First-principles data

r²SCAN+rVV10 predicts that a surface Hf atom (bonded to 6 O, and to N of the adsorbate; 1.5 Å below the adsorbate-free surface's top heavy atom) beside the adsorbed product of the step O-H* + O-Zr(NMe2)3* → (O)2Zr(NMe2)2* + HNMe2 (earlier: Zr(NMe2)4 binds at O-H and loses NMe2 as HNMe2) on hydroxylated monoclinic HfO2(-111), with 2.3 terminal OH and 2.3 bridging OH per nm² (coverage 0.76 per nm²) (remark: the product may have lower forms) has a shortest Hf-O bond distance of 2.09 angstrom, a longest Hf-O bond distance of 2.21 angstrom and a length of the Hf-N bond to the adsorbed species of 2.31 angstrom.